Calculated properties

crystal; space group; system; functional; remark; result
V2SiMoC4; P3m1; (0001) biaxial strain, ε = -1%; r2SCAN; -; "electronic density of states near the Fermi level (within about 0.2 eV) 0.471 states/eV per atom; ΔE vs. the undeformed cell 2.215 meV per atom; mean biaxial stress (tension positive) -3.183 GPa"
NbWSbP; Imm2; -; HSE06; -; "electronic density of states near the Fermi level (within about 0.2 eV) 0.323 states/eV per atom; mean carrier speed at the Fermi energy 5.784 10⁵ m/s"
TiVW2N4; Pmm2; -; r2SCAN; -; electronic density of states near the Fermi level (within about 0.2 eV) 0.318 states/eV per atom
SnZr3CGe3; P3m1; -; WC; -; electronic density of states near the Fermi level (within about 0.2 eV) 0.528 states/eV per atom
Nb5Ga; P2/m; under uniaxial strain of -1.5% in the [100] direction; r²SCAN+D3(BJ); -; electronic density of states near the Fermi level (within about 0.2 eV) 0.848 states/eV per atom
TiTaNb2W4; C2/m; -; rev-vdW-DF2; -; electronic density of states near the Fermi level (within about 0.2 eV) 0.994 states/eV per atom
Hf2Ge; I4/mcm; under uniaxial strain of +1.5% in the [100] direction; HSE06; doubtful; electronic density of states near the Fermi level (within about 0.2 eV) 0.334 states/eV per atom
MoPd; Pmma; -; HSE06; -; "electronic density of states near the Fermi level (within about 0.2 eV) 0.554 states/eV per atom; mean carrier speed at the Fermi energy 4.849 10⁵ m/s"
Ti2PdRhZn2In2; P-4m2; -; r2SCAN; -; electronic density of states near the Fermi level (within about 0.2 eV) 0.304 states/eV per atom
Ba3MoSe6; C2/m; -; LDA; -; electronic density of states near the Fermi level (within about 0.2 eV) 0.408 states/eV per atom
Ti5Rh3; P4/mmm; -; PBEsol; -; "electronic density of states near the Fermi level (within about 0.2 eV) 0.781 states/eV per atom; polycrystalline shear modulus in the Voigt-Reuss-Hill approximation 66.00 GPa; Hill-averaged Young's modulus 176.5 GPa; C11 239.7 GPa; C12 160.0 GPa; C13 145.5 GPa"
TiPd2; I4/mmm; -; vdW-DF2; -; "electronic density of states near the Fermi level (within about 0.2 eV) 0.751 states/eV per atom; mean carrier speed at the Fermi energy 2.811 10⁵ m/s"